Calculated properties

PBE predicts that a neutral Ru vacancy (VRu) (next to 8 Ga) in AlGa5Ru6 (No. 47) (simulation box of 24 atoms) has an average outward displacement of the defect's nearest neighbors of -0.037 Å and a largest atomic shift in the host crystal of 0.050 Å.